Calculated properties

An H atom (neighbours Ga at 1.62 Å (which has 3 O), In at 2.29 Å (5 O); nearest O at 2.75 and 2.79 Å) at an O vacancy holding two H (charge +2; as one H on metal and a hydroxyl; the missing O was bonded to 2 In and 1 Ga; nearest metals Ga at 1.8 Å, In at 2.3 Å, In at 2.4 Å, Ga at 3.2 Å and In at 3.4 Å) in underdense amorphous InGaZnO4 of density 5.24 g/cm³ was studied in r²SCAN (remark: such values missed their lab check, which had only other elements; a learned potential made the glass), where its quadrupole coupling C_Q of ²H equals 0.065 MHz and its field-gradient asymmetry η equals 0.07.